Simulation summary

Within r2SCAN, In2Pd5Sb (No. 139) is found to have a Fermi-level DOS projected onto Pd 4d orbitals (per eV per Pd atom) of 0.31, a Fermi-level DOS projected onto In 5s orbitals (per eV per In atom) of 0.092, a Fermi-level DOS projected onto In 5p orbitals (per eV per In atom) of 0.29, a Fermi-level DOS projected onto Sb 5s orbitals (per eV per Sb atom) of 0.14 and a Fermi-level DOS projected onto Sb 5p orbitals (per eV per Sb atom) of 0.57.
AsSi (No. 166) was studied in r2SCAN with spin–orbit coupling, where its VB spin splitting equals 0.00 meV, its valence-band spin-splitting coefficient α equals 0.00 eV Å, its conduction-band spin splitting equals 0.00 meV and its k-linear conduction-band spin-splitting coefficient equals 0.00 eV Å.
Within r2SCAN shifted to the HSE06 gap, B8O (No. 6) is found to have a long-wavelength refractive index of 2.50, a high-frequency dielectric constant ε∞ of 6.25, an index of refraction at 589 nm of 2.58, a Δn (long-wavelength limit) of 0.012, a Δn at 589 nm of 0.016 and an Abbe's number of 25.
KMgO9P3 (No. 146) was studied in r2SCAN, where its E_hull equals 0.0 meV atom⁻¹, its E_coh per atom equals 5.29 eV atom⁻¹ and its ρ_calc equals 2.38 g/cc.
Within r2SCAN, Ag3Pd4Sn (No. 139) is found to have a bare conduction-electron plasma energy Ep of 5.84 eV, a lowest principal unscreened plasma frequency of 5.21 eV, a plasmonic quality factor −ε1/ε2 at 633 nm of 0.47, a solar energy absorption of an opaque layer of 35 %, a luminous transmittance of a 10 nm thick film of 31 % and a width of the photon-energy range with hyperbolic dispersion of 0.00 eV.
Co2Ta2Ti3 (No. 12) was studied in r2SCAN, where its T_Curie equals 92 K, its mean-field transition temperature TMF equals 137 K, its Curie-Weiss temperature θCW equals 137 K and its spin wave (SW) bandwidth WSW equals 204 meV.
Within r2SCAN+rVV10, Pb6Se5 (No. 12) is found to have an elastic stiffness constant C46 of 20.7 GPa.
CuS3Sb (No. 148) was studied in r2SCAN+rVV10, where its in-plane (ab) electron effective mass equals 0.11 m_e and its electron effective mass me* along the c direction equals 0.33 m_e.
Within r2SCAN, Ca9Sn3N2 (P-3m1) is found to have a DOS(EF) (with SOC) of 0.44 per eV per atom.
Within r2SCAN, AsCd2La2O2P (No. 99) is found to have a principal EFG component Vzz at the Cd site of -2.12 ×10²¹ V/m², a Cd-site field-gradient asymmetry parameter of 0.56, a principal EFG component Vzz at the As site of 6.27 ×10²¹ V/m², an As-site field-gradient asymmetry parameter of 0.00, an absolute value of eQV_zz/h at the arsenic nucleus of 47.1 MHz and an As NQR frequency ν_NQR (highest line) of 23.6 MHz.
TiW3B4 (Pmm2) was studied in r2SCAN, where its worst-axis ρ0λ equals 13.5 ×10⁻¹⁶ Ω m².
LaCu2Sn (Pmmn) was studied in r2SCAN, where its La 5d PDOS per atom integrated over occupied states equals 2.3, its La 5d-band center vs. EF (occupied states) equals -2.14 eV, its La 4f PDOS per atom integrated over occupied states equals 0.2, its La 4f-band center vs. EF (occupied states) equals -1.90 eV, its Cu 3d PDOS per atom integrated over occupied states equals 9.7 and its Cu 3d-band center vs. EF (occupied states) equals -3.28 eV.